{"formula": "Pd2Al", "sg": "Pnma", "case": "Mn substituting for Al, 1 in 8", "xc": "AM05", "DOS within ~0.4 eV of E_F [states/eV per atom]": 0.367, "spin polarization near the Fermi level [%]": 0.75, "total spin magnetic moment of the cell [μB]": 4.321, "maximum atom-resolved spin moment [μB]": 3.954}
{"formula": "hcp Co", "sg": "P63/mmc", "case": "As substituting for Co, 1 in 36", "xc": "SOGGA", "DOS within ~0.4 eV of E_F [states/eV per atom]": 0.999, "spin polarization near the Fermi level [%]": -51.73, "maximum atom-resolved spin moment [μB]": 1.652}
{"formula": "SrGa₂Al", "sg": "Pnma", "xc": "HISS", "DOS within ~0.4 eV of E_F [states/eV per atom]": 0.229}
{"formula": "A15 Mo₃Sn", "sg": "Pm3̄n", "case": "La_Mo, 4.17% La", "xc": "GGA-PBEsol", "DOS within ~0.4 eV of E_F [states/eV per atom]": 0.587}
{"formula": "TiMo₃Se₅Te₃", "sg": "P1", "xc": "r²SCAN", "DOS within ~0.4 eV of E_F [states/eV per atom]": 0.361}
{"formula": "L12 VIr₃", "case": "Na_V, 1 in 8", "xc": "SCAN+rVV10", "DOS within ~0.4 eV of E_F [states/eV per atom]": 0.608}
{"formula": "RuWO5", "sg": "Amm2", "xc": "optB88-vdW", "DOS within ~0.4 eV of E_F [states/eV per atom]": 0.261}
{"formula": "TiPd₂Zn₃", "sg": "P4mm", "case": "Al_Zn (next to 5 Pd, 1 Ti and 8 Zn), 1 in 12", "xc": "r²SCAN", "DOS within ~0.4 eV of E_F [states/eV per atom]": 0.468, "spin polarization near the Fermi level [%]": 4.47, "maximum atom-resolved spin moment [μB]": 0.428}
{"formula": "Hf₄InN₃", "sg": "P6₃/mmc", "case": "neutral Hᵢ, 48-atom cell", "xc": "HSE", "remark": "doubtful", "DOS within ~0.4 eV of E_F [states/eV per atom]": 0.207}
{"formula": "ZrVCu₂Ge₄", "sg": "P4mm", "case": "Ga_Ge (next to 4 Cu and 4 V), 1 in 16", "xc": "HSE", "DOS within ~0.4 eV of E_F [states/eV per atom]": 0.238}
{"formula": "ZrPt2Ag", "sg": "I4/mmm", "xc": "r²SCAN+SOC", "DOS within ~0.4 eV of E_F [states/eV per atom]": 0.357}
{"formula": "Mg₃Zr₄", "sg": "P6₃/m", "xc": "revTPSS", "DOS within ~0.4 eV of E_F [states/eV per atom]": 0.882}
{"formula": "ordered Sr₀.₇Ca₀.₃", "sg": "C2/m", "case": "Sc_Sr (site 3 of 4), 14.3% Sc", "xc": "GGA-PBEsol", "DOS within ~0.4 eV of E_F [states/eV per atom]": 1.518}
{"formula": "SnPt₃Se₈", "sg": "P3̄m1", "case": "P_Se (site 1 of 4), 1 in 32", "xc": "DFT-LDA", "DOS within ~0.4 eV of E_F [states/eV per atom]": 0.193}
{"formula": "MAX-phase niobium gallium carbide", "case": "Al_Ga, 1 in 8", "xc": "r²SCAN+D3(BJ)", "DOS within ~0.4 eV of E_F [states/eV per atom]": 0.372}
{"formula": "LaSnSe", "sg": "P4/nmm", "case": "neutral Sn-on-La antisite, 24-atom cell", "xc": "mBEEF", "DOS within ~0.4 eV of E_F [states/eV per atom]": 0.425}
{"formula": "LiTi₃O₆", "sg": "R3", "xc": "GGA-PBEsol", "DOS within ~0.4 eV of E_F [states/eV per atom]": 0.448, "spin polarization near the Fermi level [%]": 26.86, "maximum atom-resolved spin moment [μB]": 0.286}
{"formula": "Ba₅V₅O₁₄", "sg": "P3̄m1", "xc": "GGA-PBEsol", "DOS within ~0.4 eV of E_F [states/eV per atom]": 0.386, "spin polarization near the Fermi level [%]": 51.67, "maximum atom-resolved spin moment [μB]": 1.380}
{"formula": "Sc₂MoGa₅", "sg": "I4mm", "case": "neutral Mo_Ga (10-fold site), 32-atom cell", "xc": "HSEsol", "DOS within ~0.4 eV of E_F [states/eV per atom]": 0.287}
{"formula": "CaLa₂Pd₃", "sg": "P4/mmm", "case": "Y_La, 1 in 8", "xc": "r²SCAN+D3(BJ)-ATM", "DOS within ~0.4 eV of E_F [states/eV per atom]": 0.576}
{"formula": "TaPt₄Zn₃", "sg": "P4/mmm", "case": "neutral v_Pt (next to 4 Pt, 4 Ta and 4 Zn), 32-atom cell", "xc": "optB88-vdW", "DOS within ~0.4 eV of E_F [states/eV per atom]": 0.373}
{"formula": "Zr4AlGe7", "sg": "C2", "case": "neutral Ge vacancy (site 1 of 5), 48-atom cell", "xc": "DFT-LDA", "DOS within ~0.4 eV of E_F [states/eV per atom]": 0.307}
{"formula": "Ti₂PS₂", "sg": "R3̄m", "case": "Hf_Ti, 1 in 14", "xc": "optB88-vdW", "DOS within ~0.4 eV of E_F [states/eV per atom]": 0.459}
{"formula": "RhGa4Al", "sg": "I4/mcm", "xc": "optB88-vdW", "DOS within ~0.4 eV of E_F [states/eV per atom]": 0.375}
{"formula": "Co₃Si₄", "sg": "C2/m", "xc": "r²SCAN", "DOS within ~0.4 eV of E_F [states/eV per atom]": 0.703}
{"formula": "YIn₃N₄", "sg": "Pm3̄m", "case": "C_N (next to 6 In), 12.5% C", "xc": "r²SCAN", "DOS within ~0.4 eV of E_F [states/eV per atom]": 0.317}
{"formula": "tricopper silicide", "sg": "C2/m", "case": "neutral v_Si, 32-atom cell", "xc": "r²SCAN+rVV10", "DOS within ~0.4 eV of E_F [states/eV per atom]": 0.279}
{"formula": "V₂Ir₃Al", "sg": "P4/mmm", "case": "In_Al, 1 in 4", "xc": "r²SCAN", "DOS within ~0.4 eV of E_F [states/eV per atom]": 0.772}
{"formula": "TbTl₃", "sg": "Pm3̄m", "xc": "r²SCAN", "remark": "not the ground state", "DOS within ~0.4 eV of E_F [states/eV per atom]": 2.495, "spin polarization near the Fermi level [%]": -82.75, "maximum atom-resolved spin moment [μB]": 5.848}
{"formula": "BaNi4Ga6", "sg": "P-6m2", "xc": "AM05", "DOS within ~0.4 eV of E_F [states/eV per atom]": 0.435}
{"formula": "Rb₂LaOsO₆", "sg": "Fm3̄m", "case": "Zr_La, 1 in 4", "xc": "r²SCAN", "DOS within ~0.4 eV of E_F [states/eV per atom]": 0.506}
{"formula": "WTiMo2Se7S", "sg": "P1", "case": "middle pair", "xc": "r²SCAN", "DOS within ~0.4 eV of E_F [states/eV per atom]": 0.310}